{"compound": "MnRu2PdCo2", "space_group": "P4mm, No. 99", "method": "r2SCAN+rVV10", "remark": "not the ground state; doubtful: it relaxed to a cell whose proportions differ from the given one's by over 8%", "density of states within about 0.2 eV of the Fermi level [states/eV per atom]": 0.675, "spin polarisation near the Fermi level [%]": -0.93, "largest spin moment on one atom [μB]": 3.888, "orbital moment of the most magnetic element [μB]": 0.012}